formula  symmetry  functional  remark  result
NbVPd4  C2/m  r2SCAN  -  single-crystal elastic constant C46 -27.8 GPa
Ta$_2$NbRh$_3$  P4/mmm  r2SCAN  -  single-crystal elastic constant C11 397 GPa; single-crystal elastic constant C12 149 GPa; single-crystal elastic constant C13 186 GPa; single-crystal elastic constant C33 410 GPa; single-crystal elastic constant C44 112 GPa; single-crystal elastic constant C66 31.5 GPa
cebaite Ba$_3$Ce$_2$(CO$_3$)$_5$F$_2$  -  r²SCAN+U  -  single-crystal elastic constant C11 154 GPa; single-crystal elastic constant C12 41.9 GPa; single-crystal elastic constant C13 46.4 GPa; single-crystal elastic constant C22 149 GPa; single-crystal elastic constant C23 51.1 GPa; single-crystal elastic constant C33 98.8 GPa
TmNiGa$_4$  Cmcm  r2SCAN  -  single-crystal elastic constant C44 46.9 GPa; single-crystal elastic constant C55 71.6 GPa; single-crystal elastic constant C66 50.3 GPa
Fe3Pt7  C2/m  r2SCAN  -  single-crystal elastic constant C46 1.9 GPa
LaRu$_2$B$_2$  Fddd  r2SCAN  -  single-crystal elastic constant C44 44.1 GPa; single-crystal elastic constant C55 56.1 GPa; single-crystal elastic constant C66 76.6 GPa
MnSn$_2$TeO$_8$  Cmmm  r²SCAN+U  -  single-crystal elastic constant C44 82.8 GPa; single-crystal elastic constant C55 82.3 GPa; single-crystal elastic constant C66 39.0 GPa
Rh4Sn3Bi  Pm  r2SCAN  -  single-crystal elastic constant C44 43.2 GPa; single-crystal elastic constant C55 76.6 GPa; single-crystal elastic constant C66 94.9 GPa; single-crystal elastic constant C15 -1.2 GPa; single-crystal elastic constant C25 -1.4 GPa; single-crystal elastic constant C35 0.1 GPa
La$_5$CoAl$_2$  Pbam  r2SCAN  -  single-crystal elastic constant C11 40.4 GPa; single-crystal elastic constant C12 38.6 GPa; single-crystal elastic constant C13 29.2 GPa; single-crystal elastic constant C22 57.2 GPa; single-crystal elastic constant C23 35.2 GPa; single-crystal elastic constant C33 68.6 GPa
LaCuF$_6$  R$\bar{3}$  r2SCAN  -  single-crystal elastic constant C11 38.3 GPa; single-crystal elastic constant C12 2.9 GPa; single-crystal elastic constant C13 17.2 GPa; single-crystal elastic constant C33 59.6 GPa; single-crystal elastic constant C44 31.6 GPa; single-crystal elastic constant C14 -11.6 GPa
Hf$_6$MoSb$_2$  P$\bar{6}$2m  r2SCAN  -  single-crystal elastic constant C11 171 GPa; single-crystal elastic constant C12 131 GPa; single-crystal elastic constant C13 86.2 GPa; single-crystal elastic constant C33 173 GPa; single-crystal elastic constant C44 80.1 GPa
AgCrOF$_4$  P$\bar{1}$  r²SCAN+U  -  single-crystal elastic constant C44 55.3 GPa; single-crystal elastic constant C55 22.3 GPa; single-crystal elastic constant C66 30.0 GPa; single-crystal elastic constant C14 -26.4 GPa; single-crystal elastic constant C15 6.1 GPa; single-crystal elastic constant C16 -5.9 GPa
CoGa(BO$_3$)$_2$  R$\bar{3}$  r²SCAN+U  -  single-crystal elastic constant C15 12.4 GPa
PdTe$_2$ (palladium ditelluride)  Cmce  r²SCAN+rVV10  elastically unstable  single-crystal elastic constant C44 -3.7 GPa; single-crystal elastic constant C55 27.0 GPa; single-crystal elastic constant C66 25.4 GPa
MoRhIr$_2$  Ama2  r2SCAN  -  single-crystal elastic constant C11 653 GPa; single-crystal elastic constant C12 203 GPa; single-crystal elastic constant C13 208 GPa; single-crystal elastic constant C22 603 GPa; single-crystal elastic constant C23 208 GPa; single-crystal elastic constant C33 595 GPa
K$_3$TiF$_6$  P$\bar{1}$  r²SCAN+U  -  single-crystal elastic constant C45 -1.5 GPa; single-crystal elastic constant C46 1.2 GPa; single-crystal elastic constant C56 4.8 GPa
Ba$_5$Zn$_4$Ga  P4/mmm  r2SCAN  -  single-crystal elastic constant C11 41.9 GPa; single-crystal elastic constant C12 14.7 GPa; single-crystal elastic constant C13 15.3 GPa; single-crystal elastic constant C33 41.2 GPa; single-crystal elastic constant C44 19.2 GPa; single-crystal elastic constant C66 19.4 GPa
NiSi$_2$ (nickel disilicide)  Cmce  r2SCAN  -  single-crystal elastic constant C44 87.5 GPa; single-crystal elastic constant C55 74.3 GPa; single-crystal elastic constant C66 69.9 GPa
RhAl$_6$Si$_2$  P$\bar{6}$2m  r2SCAN  -  single-crystal elastic constant C11 220 GPa; single-crystal elastic constant C12 75.5 GPa; single-crystal elastic constant C13 49.4 GPa; single-crystal elastic constant C33 184 GPa; single-crystal elastic constant C44 61.4 GPa
TiV$_5$  P$\bar{1}$  r2SCAN  -  single-crystal elastic constant C45 -18.4 GPa; single-crystal elastic constant C46 1.4 GPa; single-crystal elastic constant C56 0.4 GPa
C$_{10}$H$_{22}$Br$_2$N$_2$  C2/c  r²SCAN+rVV10  -  single-crystal elastic constant C46 2.0 GPa
RbLaW$_2$O$_8$ (rubidium lanthanum tungstate)  C2/m  r2SCAN  -  single-crystal elastic constant C46 1.1 GPa
CrTe$_2$ (chromium ditelluride)  Cmce  r²SCAN+rVV10  elastically unstable  single-crystal elastic constant C44 -4.0 GPa; single-crystal elastic constant C55 16.2 GPa; single-crystal elastic constant C66 21.0 GPa
Sr$_5$SnSe$_6$  C2/m  r²SCAN+rVV10  -  single-crystal elastic constant C11 85.0 GPa; single-crystal elastic constant C12 24.6 GPa; single-crystal elastic constant C13 34.3 GPa; single-crystal elastic constant C22 84.9 GPa; single-crystal elastic constant C23 34.3 GPa; single-crystal elastic constant C33 75.3 GPa
Pd$_4$Au$_4$In  I4/mmm  r2SCAN  -  single-crystal elastic constant C11 251 GPa; single-crystal elastic constant C12 105 GPa; single-crystal elastic constant C13 132 GPa; single-crystal elastic constant C33 192 GPa; single-crystal elastic constant C44 47.1 GPa; single-crystal elastic constant C66 20.6 GPa
La$_8$RhIrPt$_2$  P2/m  r2SCAN  -  single-crystal elastic constant C46 2.9 GPa
HfZr$_3$O$_8$  P$\bar{1}$  r2SCAN  -  single-crystal elastic constant C24 -0.6 GPa; single-crystal elastic constant C25 -2.4 GPa; single-crystal elastic constant C26 -8.9 GPa; single-crystal elastic constant C34 -1.4 GPa; single-crystal elastic constant C35 -0.1 GPa; single-crystal elastic constant C36 6.6 GPa
ZnMnF$_5$  C2/c  r²SCAN+U  elastically unstable  single-crystal elastic constant C11 151 GPa; single-crystal elastic constant C12 16.8 GPa; single-crystal elastic constant C13 39.2 GPa; single-crystal elastic constant C22 145 GPa; single-crystal elastic constant C23 47.2 GPa; single-crystal elastic constant C33 87.0 GPa
Mo$_4$InGaC$_2$  P$\bar{6}$m2  r2SCAN  -  single-crystal elastic constant C11 300 GPa; single-crystal elastic constant C12 103 GPa; single-crystal elastic constant C13 161 GPa; single-crystal elastic constant C33 302 GPa; single-crystal elastic constant C44 108 GPa
Pd$_2$CuAg  P4/mmm  r2SCAN  -  single-crystal elastic constant C11 189 GPa; single-crystal elastic constant C12 132 GPa; single-crystal elastic constant C13 140 GPa; single-crystal elastic constant C33 188 GPa; single-crystal elastic constant C44 76.8 GPa; single-crystal elastic constant C66 68.3 GPa
YIr$_3$Si$_2$  Imma  r2SCAN  -  single-crystal elastic constant C44 137 GPa; single-crystal elastic constant C55 92.5 GPa; single-crystal elastic constant C66 90.5 GPa
Ti$_3$Mo$_3$B$_4$  Amm2  r2SCAN  -  single-crystal elastic constant C11 487 GPa; single-crystal elastic constant C12 134 GPa; single-crystal elastic constant C13 133 GPa; single-crystal elastic constant C22 487 GPa; single-crystal elastic constant C23 143 GPa; single-crystal elastic constant C33 488 GPa